First-principles data

According to r²SCAN, Pt₄UTh (No. 129) has a ρ_calc of 16.98 g/cc, an energy relative to competing phases of 5 meV per atom, an E_coh per atom of 6.83 eV/atom and a total density of states (TDOS) at E_F of 0.37 per eV per atom.

According to r²SCAN, Cu₂NbSi₂ (No. 139) has a ρ_calc of 6.78 g/cc, an energy relative to competing phases of 200 meV per atom, an E_coh per atom of 4.88 eV/atom and a total density of states (TDOS) at E_F of 0.41 per eV per atom.